Compound & Symmetry & System & Method & Remark & Result \\
\hline
TiRu$_{2}$Pt$_{2}$Al$_{3}$ (110) & P4mm, tetragonal & thickness t = 10.9 Å & SOGGA & doubtful: it includes the strain energy of another functional's geometry & E$_{surf}$ 2.06 J/m² \\
AsSe2 & C2/m & - & HSE06+D3 & - & a 15.51 Å; b lattice parameter 3.833 Å; unit-cell edge length c 12.27 Å; density 5.139 g/cc; mean distance to the closest neighbouring atom 2.367 Å; conventional unit-cell parameter β 124.4 degrees \\
TaTiSi & P4/mbm, tetragonal & - & DFT-PBEsol & - & compression modulus 188 GPa \\
TiAuAl & P63/mmc & (11-20) surface, 6.6 Å film & DFT (LDA) & - & WF 4.86 eV \\